r²SCAN+rVV10 gives tetragonal SnO2(100) covered by monoclinic ZnWO4(010), lattice match 2 a work of separation W_sep of 0.890 J/m², a minimum distance across the interface d_min of 1.94 angstrom and an interface dipole (ID) of -1.08 eV.

r²SCAN+rVV10 predicts that I4/mmm Hf3Te2(001) on Fm-3m MgO(100) (remark: this method failed a lab check: work of separation) has a work of separation W_sep of 0.355 J/m².

r²SCAN+rVV10 predicts that orthorhombic CsPbBr3(010) covered by tetragonal SnF4(001) has a work of separation W_sep of 0.269 J/m², a minimum distance across the interface d_min of 3.28 angstrom and an interface dipole (ID) of 2.21 eV.

r²SCAN+rVV10 gives Fd-3m ZnGa2O4(100) on P63mc InN(11-20) a work of separation W_sep of 2.86 J/m², a minimum distance across the interface d_min of 1.90 angstrom and an interface dipole (ID) of 1.44 eV.

r²SCAN+rVV10 predicts that tetragonal ZnF2(101) covered by cubic TiIr3(111), lattice match 2 (remark: this method failed a lab check: work of separation) has a work of separation W_sep of 1.49 J/m².

r²SCAN+rVV10 gives Pm-3m SrMg(100) on Fm-3m SrS(100), fit 2 (remark: this method failed a lab check: work of separation) a work of separation W_sep of 0.732 J/m².

r²SCAN+rVV10 predicts that tetragonal TaO2(100) covered by hexagonal C(0001) has a work of separation W_sep of 0.266 J/m², a minimum distance across the interface d_min of 3.00 angstrom and a work function of the film minus that of the substrate of -0.224 eV.

r²SCAN+rVV10 predicts that monoclinic As2Se3(010) covered by hexagonal WSe2(0001) has a work of separation W_sep of 0.291 J/m², a minimum distance across the interface d_min of 3.29 angstrom and an interface dipole (ID) of -0.0390 eV.